{"compound": "bare MgO(100)", "system": "recoil ejection of O from the surface, kick 25° from the outward normal at a random open azimuth to the O atom, which has 5 O-Mg bonds to the surface and is outermost, 1.41 nm² cell at 0 K", "method": "DFT (r2SCAN)", "mean length of its O-Mg bonds to the surface (before the kick) [Å]": 2.10, "Bader charge of the kicked O (before the kick) [e]": -1.67, "mean Bader charge of the Mg bonded to it (before the kick) [e]": 1.67}